Calculations on tetragonal VFe2 in I4/mmm with PBEsol (remark: doubtful) yield a lowest Γ-point phonon frequency excluding acoustic modes (imaginary reported as negative) of 225.4 cm^-1.
Calculations on tetragonal CaAu3B in P4mm with PBEsol yield a lowest Γ-point phonon frequency excluding acoustic modes (imaginary reported as negative) of 41.47 cm^-1.